First-principles data

Calculations on rhombohedral ordered Al0.5Sc0.25In0.25N in R3m, rhombohedral with GGA-PBE yield a formation energy from the elements of -0.89 eV per atom.